Simulation summary

We ran DFT-PBEsol on a neutral Ga-on-La antisite in La2Rh4GaSn3 (P-4m2) (30-atom cell, from the pure elements) and found that its defect formation energy is 2.27 eV.

When LaRb2CsF6 (#12) is calculated with PET-MAD-S 1.6 (machine-learned potential) (remark: without LO-TO splitting), the highest-frequency Γ mode without LO–TO splitting is 414 cm^-1.

When a neutral vacancy on the selenium sublattice (V_{Se}) (next to 3 Ba, 1 Ca and 2 Sr) in CaSrBa2Se4 (#10) (supercell size: 32 atoms) is calculated with DFT-HSE06 (remark: doubtful: the moment doesn't fit the electron count, so bands are partly filled on this k-mesh), the calculated largest gap near EF is 1.871 eV, the calculated E_LUMO − E_HOMO is 0.000 eV, the total spin moment ms of the cell is 1 μB and the maximum site-projected spin moment is 0.014 μB.

When cadmium replacing gallium (Cd_{Ga}) in Ga2Ru2LaB (#123) (sublattice concentration 1/8) is calculated with DFT-r2SCAN, the N(E) within ~0.4 eV of EF is 0.351 states/eV per atom.

When Ag substituting for Te in alpha-TeO2 (P41212) (1 in 16) is calculated with DFT-r2SCAN, the length of lattice vector a is 4.856 angstrom, the lattice constant c is 7.589 angstrom, the ⟨dNN⟩ (dopant site, 4-fold coordination) is 2.100 angstrom and the change in average atomic volume is -1.027 %.

We ran DFT-PBEsol on Al5TaTi4(110) (#123) (7.9 Å slab) and found that its N(E) within ~0.2 eV of EF is 0.936 states/eV per atom.

When Ga2InTe2Se (#8) is calculated with PET-MAD-S 1.6+D3(BJ) (machine-learned potential), the formation energy from the elements is -0.49 eV per atom.

When GaNa4I5 (#12) is calculated with DFT-HSE06, the volume is 34.8 Å³/atom.

When Zn2Sr4LaBa3 (#38) is calculated with DFT-PBEsol, the calculated bandgap is 0.00 eV.

We ran EV93 on a freestanding sheet of Sn4ZrS10 (#12) (2-layer) and found that its EA is 5.13 eV.

When neutral tellurium on the zinc site (Te_{Zn}) (site 2 of 3) in Zn3Mg3S2Te4 (#8) (36-atom cell, μi = μi(pure element)) is calculated with DFT-PBEsol, the defect formation energy is 2.55 eV.

When a thin (001)-oriented layer of AgNiO2 (silver nickelate) (around 7 Å in thickness, indices relative to the ordered structure's axes) is calculated with DFT-HSE06, the maximum site-projected spin moment is 0.933 μB.

We ran DFT-HSE06 on B substituting for C in TiNb4C4 (I4/m) (1 in 16) and found that its substitutional energy is 0.18 eV.

When Zn3Cd2S3Se2(100) (#44) (4.0 Å slab) is calculated with DFT-HSE06, the calculated bandgap is 3.22 eV.

We ran DFT-HSE06 on the (110) surface of MnFe3PtNi3 (P4mm) (9.2 Å film) and found that its magnetization M is 2.07 μB per atom.

We ran vdW-DF3-opt1 on Bi2NiAu(10-10) (#164) (7.5 Å slab) (remark: doubtful: it includes the strain energy of another functional's geometry) and found that its γ_surf is 0.71 J/m2.

When the (11-20) surface of MgPbSnS3 (P3m1) (4.0 Å film) is calculated with DFT-HSE06, the EA is 2.46 eV.

We ran vdW-DF on the (001) surface of LiInSi2O6 (C2/c) (7.6 Å film) and found that its calculated lowest direct band-gap energy E_dir is 1.609 eV.

We ran PET-MAD-S 1.6 (machine-learned potential) on a neutral vacancy on the nitrogen sublattice (V_{N}) (site 1 of 2) in Nb8CN3 (#164) (48-atom cell, μi = μi(pure element)) and found that its defect formation energy is 3.12 eV.

When a neutral Al-on-Hf antisite in YHfNi2Al4 (Amm2) (32-atom cell, from the pure elements) is calculated with r²SCAN+rVV10, the defect formation energy is 1.29 eV.

When Ca4Rh2Zn3 (C2/m) is calculated with SG4 (remark: doubtful: it includes the strain energy of another functional's geometry), the formation energy from the elements is -0.31 eV per atom.

We ran PET-OMAD-S (machine-learned potential) on W3Nb (#71) and found that its volume is 16.1 Å³/atom.

We ran DFT (LDA) on Cd6S5Se (#8) (remark: doubtful: it includes the strain energy of another functional's geometry) and found that its formation energy from the elements is -0.67 eV per atom.

We ran rev-vdW-DF2 on zinc replacing aluminum (Zn_{Al}) (next to 6 Al, 2 Nb, 2 Ti and 2 W) in Al5WNbTi (#123) (sublattice concentration 1/20) (remark: doubtful: it includes the strain energy of another functional's geometry) and found that its substitutional energy is 0.18 eV.